Simulation summary

We ran PET-OMat-S (machine-learned potential) on HfFe5 (F-43m) (+3.6% uniaxial strain along [110], other dimensions held) and found that its lowest optical phonon at the zone centre (negative if imaginary) is 121.8 cm⁻¹.